## wurtzite ZnO doped with 25% Ca on the cation sites, zero stress, one Zn$_{36}$Ca$_{12}$O$_{48}$ special quasirandom structure (SQS)
DFT-HSE06 results
remark: not checked against measurements
basal-plane static dielectric constant at fixed strain: 8.02
κ$_{33}$ (static, fixed strain): 9.86

## clean Si(001)-2×1, reaction SiH3CH3(g) → SiH2CH3* + H* (dissociative adsorption; SiH2CH3 goes to the Ge atom and H to the Si atom) at the two atoms of one dimer (bare Si and bare Ge), 2.36 nm² cell
RPBE//r2SCAN+rVV10 results
remark: r2SCAN+rVV10 missed its lab check on barriers
activation energy with respect to the adsorbed reactant: 0.36 eV
E$_{TS}$ − E(separated reactants): 0.40 eV
reverse activation energy: 1.68 eV
overall activation energy, largest rise from any state to a later one: 0.40 eV

## gas-phase reaction SeCl → Se + Cl
a collision-limit estimate on ωB97M-V//PBE0-D3(BJ) results
remark: not checked against measurements
log₁₀ of the upper-bound high-pressure-limit rate coefficient in s⁻¹ at 200 °C: -14.2
log₁₀ of the upper-bound high-pressure-limit rate coefficient in s⁻¹ at 300 °C: -9.2
log₁₀ of the upper-bound high-pressure-limit rate coefficient in s⁻¹ at 400 °C: -5.6

## hafnium copper silicide Hf$_3$Cu$_4$Si$_2$ (space group P$\bar{6}$2m), relaxed using the r2SCAN functional
DFT-r2SCAN results
Sharvin conductance per unit area through the (0001) plane: 0.269 ×10¹⁵ S/m²
Sharvin conductance per unit area through the (10$\bar{1}$0) plane: 0.268 ×10¹⁵ S/m²
Sharvin conductance per unit area through the (11$\bar{2}$0) plane: 0.262 ×10¹⁵ S/m²
Sharvin conductance per unit area through the (10$\bar{1}$1) plane: 0.282 ×10¹⁵ S/m²

## dissociation H$_3$NSO$_3$ ⇌ H$_2$NSO$_3$⁻ + H⁺ in water, ligand, in any protonation state: sulfamate
PBE0-D3(BJ)/SMD//B3LYP-D4 with no outer waters and a literature proton hydration energy results
remark: the same calculation in ωB97M-V/SMD missed its lab check; the method's mean absolute error on like measurements is 3.8 log units
pK_a at 25 °C: 1.5

## clean Ru(0001) surface, reaction Hf(MeCp)2Me(OMe) → C14H19HfO* + H* (by C-H scission; Hf(MeCp)2Me(OMe) = methoxo(methyl)bis(methylcyclopentadienyl)hafnium) at a full inhibitor layer of 3-hexyne (bound by hexyne → C6H9* + ½ H2; 3.2 per nm²), less one molecule per cell,, A = 1.57 nm², P = 10 Pa
transition-state theory on rev-vdW-DF2//r2SCAN+rVV10 results
remark: not checked against measurements; assumes that the H is carried off; with estimated vibrations
log10 of the site-normalised net rate (s⁻¹) at 150 °C, parallel reactions not considered: -8.3
log10 of the site-normalised net rate (s⁻¹) at 250 °C, parallel reactions not considered: -7.6
log10 of the site-normalised net rate (s⁻¹) at 350 °C, parallel reactions not considered: -7.1

## InGaZnO$_4$ (amorphous), O atom (bonded to 2 In, 1 Ga and 1 Zn at 1.84 to 2.30 Å), melt-quench model no. 2, without defects
DFT-r2SCAN results
remark: such values missed their lab check; a learned potential made the glass; the sign means little, as η is near 1
¹⁷O quadrupole coupling constant (C_Q): -3.06 MHz
quadrupole asymmetry parameter η: 0.93

## molybdenum (space group Im$\bar{3}$m), step along [0-11] (that of faces tilted towards (100)) on the (211) surface, 1 ML high, unreconstructed
r2SCAN+rVV10 on rescaled PBEsol geometries results
remark: this method missed its lab check; depends on the convention for the terraces' area, here their perpendicular projection
isolated-step energy per unit length (extrapolated from terrace widths of 4.5 to 15.4 Å): 114.7 meV/Å

## the first intermediate in the aqueous cleavage of the Si-N bond of Si(NH2)2(OH)-NHSiH3 (a cluster model of silicon nitride) by HO2⁻ (keeping its O-O bond), 3 further explicit waters, etchant at 1 mol/L, associative path; at this point: adduct
ωB97M-V/SMD//B3LYP-D4 results
Wiberg index of the scissile Si–N bond to the leaving group: 0.72
IAO-derived charge of the silicon center: 1.72 e
partial charge on the leaving nitrogen from intrinsic atomic orbital analysis: -1.18 e

## gaseous VO(OH)3
PBE0-D3(BJ) results
shortest center-to-ligand V-O distance: 1.556 angstrom
maximum centre–ligand V–O bond distance: 1.764 angstrom
q(V) of the central atom, IAO: 1.54 e
QTAIM atomic charge q(V) at the central atom: 2.30 e

## Pca2₁ Hf$_{0.5}$Zr$_{0.5}$O$_2$ with 9.38% Sr on cation sites, compensated by vacancies on 4.69% of O sites, fully relaxed (zero stress), one Zr$_{15}$Hf$_{14}$Sr$_3$O$_{61}$ SQS realization, single ferroelectric domain, Voigt axes 1 ∥ long lattice vector and 3 ∥ P counted from fluorite
DFT-HSE06 results
remark: not checked against measurements
elastic modulus C11: 292 GPa
elastic modulus C22: 341 GPa
elastic modulus C33: 353 GPa
elastic modulus C23: 120 GPa
elastic modulus C13: 102 GPa
elastic modulus C12: 118 GPa

## β-silicon nitride, silicon-site titanium paired with the nitrogen vacancy, defect charge -1, at the N position coordinated by 3 silicon atoms at 1.73 Å
DFT-r2SCAN results
remark: such values missed their lab check; the frozen core may make Si's shifts 10 to 20% too large
initial-state Si 2p core-level binding-energy shift relative to the perfect crystal, averaged over 2 atoms 2.1 Å from the defect center: -1.23 eV
initial-state Si 2p core-level binding-energy shift relative to the perfect crystal, averaged over 2 atoms 3.1 Å from the defect center: -0.68 eV
initial-state Si 2p core-level binding-energy shift relative to the perfect crystal, averaged over 2 atoms 3.5 Å from the defect center: -0.76 eV

## gas-phase reaction Co(iPr-amd)2 → Co(iPr-amd)(CH3) + CH3CH(CH3)NCNCH(CH3)CH3, iPr-amd: N,N'-diisopropylacetamidinate
transition-state theory on ωB97M-V//PBE0-D3(BJ) with Lindemann falloff results
remark: this method missed its lab check on main-group rates; the saddle lies below the separated products; a bond opens before this saddle, over an unknown barrier
log10 of the upper limit to the rate constant in s⁻¹ at 300 °C in 100 Pa of N$_2$: -8.3

## nickel monoaluminide (space group Pm$\bar{3}$m), randomly placed interstitial H atoms, 11.8 defects per 100 lattice sites
r2SCAN on PBEsol geometries results
density of states at the Fermi level: 0.30 states/(eV atom)

## zinc-blende InAs (space group F-43m), vacancy on As's site, charge +1
PBEsol (partly with r2SCAN force constants) + T-matrix results
remark: not checked against measurements; the defect's scattering is probably a little low; a weak resonance can come from the cell's size; the host's gap nearly or wholly closes in this functional; a lower structure may have been missed; this charge state may not be the stable one
resonance frequency for phonon scattering: 2.2 THz

## Sr$_3$Ti$_2$O$_7$ in the Ruddlesden-Popper structure, (001) film clamped to the lattice of SrMoO3, space group Fmm2, the ideal Ruddlesden-Popper cell's axes a ≤ b
r2SCAN+rVV10 results
remark: this method missed its lab check; functionals give different space groups; the cell is polar, so this may be a frozen ferroelectric's response; r2SCAN+rVV10 missed a lab check of how strain shifts anatase's soft mode
a-axis soft-mode frequency: 81 cm^-1
ω$_{soft}$ (E ∥ b): 81 cm^-1
soft-mode wavenumber along c: 197 cm^-1
fractional soft-mode contribution to ε$_{ion}$ along a: 0.52
relative contribution of the soft mode to the lattice dielectric constant along b: 0.52
ratio of the soft-mode dielectric strength to the ionic permittivity along c: 0.19

## N vacancy near the Si$_3$N$_4$/polar-Al$_{0.25}$Ga$_{0.75}$N interfaces, interface 2, Al$_{0.25}$Ga$_{0.75}$N (000$\bar{1}$) (N face)/amorphous Si$_3$N$_4$, d = 2.3 Å into the Si$_3$N$_4$, site bonded to 3 Si atoms, Fermi level at the VBM of Al$_{0.25}$Ga$_{0.75}$N, against N$_2$ molecules
HISS results
remark: one site in one model; includes a wider rearrangement of the stack; not converged with the cell's size; not checked against measurements
formation energy (q = +3): -7.82 eV

## bare MgO(100), Si atom (in C3H9Si; bonded to 3 C, and to O of the surface) of reacted SiMe3Cl (split into C3H9Si (on O) and Cl (on Mg)), coverage 0.71 per nm²
r2SCAN+rVV10 results
remark: other products may be lower
minimum Si–C bond length: 1.86 angstrom
longest Si–C bond length: 1.87 angstrom
interatomic distance of the Si-O bond (adsorbate to substrate): 1.69 angstrom
height relative to the topmost heavy atom of the surface before adsorption: 2.2 angstrom

## rhombohedral molybdenum disulfide, sulfur-site chlorine, Wyckoff 3a site, 3-fold coordinated by Mo, mean neighbour distance 2.40 Å
DFT-HSE06 results
remark: this method missed its lab check
(+/0) level relative to the valence band maximum: 0.85 eV
(+/0) level's depth below the conduction band minimum: 0.49 eV

## bare W(110), reaction HfCp2Me2 → Hf(C5H5)2Me* + Me* (HfCp2Me2 = bis(cyclopentadienyl)dimethylhafnium) at a full inhibitor layer of trimethoxy(propyl)silane (bound by Si(nPr)(OMe)3 → SiC5H13O2* + CH2O* + ½ H2; 2.0 per nm²), less one molecule per cell,, 1.48 nm² cell
r2SCAN+rVV10 results
remark: not checked against measurements; from a constrained structure, not a true saddle; the reference layer relaxed to a lower form; the true top may be higher
energy of the transition state with respect to the separated reactants: -0.33 eV
energy barrier with respect to the adsorbed state: 1.52 eV
change in transition-state energy due to the inhibitor (inhibited − uninhibited, most favorable site on each): 2.07 eV

## HI(ads) on clean Co(0001), coverage 1.19 per nm², reacted: split into I (on Co) and H (on Co), 1 I-H bond opened
RPBE results
remark: the same calculation in r2SCAN+rVV10 missed its lab check; other products may be lower
adsorption energy with surface reaction, referenced to the gas-phase molecule (exothermic negative): -1.97 eV

## one Cu atom on free-standing monolayer 1H-MoS$_2$ with one S vacancy in the top face, under 2% biaxial tensile strain, at the saddle point for penetration through the sheet
r2SCAN+rVV10 results
height above the mid-plane of the sheet: -1.41 angstrom
Bader effective charge of Cu, positive for electron loss: 0.35 e
Hirshfeld magnetic moment of Cu: 0.02 μB
net magnetic moment (spin): 1 μB
minimum Cu–S separation: 2.08 angstrom
minimum Cu–Mo separation: 2.60 angstrom

## F/TiN(100) with 8.4 F atoms nm⁻² adsorbed on the originally clean surface, reaction HF(g) → F(surface) + 1/2 H2(g), 0.71 nm² surface cell
rev-vdW-DF2//r2SCAN+rVV10 results
remark: not checked against measurements
mean reaction energy between zero coverage and this coverage: -1.35 eV

## gas-phase negative ion formation via e⁻ + SiH$_2$ClBr → SiH$_2$Br + Cl⁻
PBE0-D3(BJ)//ωB97X-D3(BJ) results
remark: not checked against measurements
reaction threshold energy from thermochemistry at 0 K: 1.04 eV